2H-MoS2 (space group P63/mmc, no. 194), Mo-site W adjacent to S-site N (W(Mo)–N(S)), 2H polytype, at the measured lattice, charge -1, Cs symmetry, local vibrational mode: the 2nd highest of 4
functional: r2SCAN meta-GGA
change in harmonic vibrational frequency on ¹⁵N labelling of the ¹⁴N atom of the defect: -17.3 cm⁻¹

HfO2 (space group Pca21), C on O's site, charge +3, at a 4-fold site of O, C1 symmetry, local vibrational mode: the 2nd highest of 2, an asymmetric O-C-O stretch
functional: r2SCAN meta-GGA
remark: its lab check passed, but had no case like this
harmonic isotope shift ν(¹³C) − ν(¹²C) for substitution of the defect C atom: -25.0 cm⁻¹
harmonic wavenumber shift Δν for ¹⁸O-for-¹⁶O substitution at one oxygen atom 1.40 Å from the defect's carbon: -12.8 cm⁻¹